{"compound": "amorphous InZnO_x (In/Zn = 2/1)", "system": "O atom (bonded to 3 In and 1 Zn; 2.38 Å from the defect) at an O vacancy holding one H (charge -1; as H on metal; the missing O was bonded to 4 In; nearest metals In at 2.0 Å, In at 2.2 Å, In at 2.3 Å, In at 2.6 Å and Zn at 3.5 Å)", "method": "DFT-r2SCAN", "remark": "not checked against measurements; a learned potential made the glass; it may ionize in a larger cell; metals trap two of the electrons, and in HSE06 such forms are almost never as stable as charge +1; without the cell's charged background, about 0.2 eV higher per unit of positive charge; with the core hole its sign may differ", "initial-state O 1s binding-energy shift (relative to its element's mean in the defect-free film) [eV]": 0.06, "initial-state O 1s binding-energy shift (relative to the same atom without the defect) [eV]": 0.06}
{"compound": "amorphous GaZnO_x (Ga/Zn = 2/1)", "system": "O atom (bonded to 2 Ga and 1 Zn; 2.91 Å from the defect) at an O vacancy holding one H (charge -1; as H on metal; the missing O was bonded to 2 Ga and 1 Zn; nearest metals Ga at 1.8 Å, Ga at 1.9 Å, Ga at 3.1 Å, Ga at 3.1 Å and Zn at 3.3 Å)", "method": "DFT-r2SCAN", "remark": "not checked against measurements; a learned potential made the glass; metals trap two of the electrons; without the cell's charged background, about 0.2 eV higher per unit of positive charge; with the core hole its sign may differ", "initial-state O 1s binding-energy shift (relative to its element's mean in the defect-free film) [eV]": -0.11, "initial-state O 1s binding-energy shift (relative to the same atom without the defect) [eV]": 0.27}
{"compound": "amorphous multicomponent oxide with In, Ga and Zn cations in a mole ratio of 1:2:1", "system": "O atom (bonded to 2 In and 1 Ga; 3.12 Å from the defect) at an O vacancy holding one H (charge -1; as H on metal; the missing O was bonded to 2 In and 1 Ga; nearest metals Zn at 1.6 Å, Ga at 1.7 Å, In at 2.3 Å, In at 2.5 Å and In at 3.7 Å)", "method": "DFT-r2SCAN", "remark": "not checked against measurements; a learned potential made the glass; metals trap two of the electrons, and in HSE06 such forms are almost never as stable as charge +1; without the cell's charged background, about 0.2 eV higher per unit of positive charge; with the core hole its sign may differ", "initial-state O 1s binding-energy shift (relative to its element's mean in the defect-free film) [eV]": -0.16, "initial-state O 1s binding-energy shift (relative to the same atom without the defect) [eV]": 0.03}
{"compound": "amorphous multicomponent oxide with In, Ga and Zn cations in a mole ratio of 5:1:6", "system": "O atom (bonded to 2 In and 2 Zn; 2.85 Å from the defect) at interstitial H (charge +1; as a hydroxyl; nearest metals Zn at 2.4 Å, Zn at 2.4 Å, In at 2.6 Å, Ga at 2.7 Å and In at 2.9 Å)", "method": "DFT-r2SCAN", "remark": "not checked against measurements; a learned potential made the glass; without the cell's charged background, about 0.2 eV higher per unit of positive charge; with the core hole its sign may differ", "initial-state O 1s binding-energy shift (relative to its element's mean in the defect-free film) [eV]": 0.01, "initial-state O 1s binding-energy shift (relative to the same atom without the defect) [eV]": -0.22}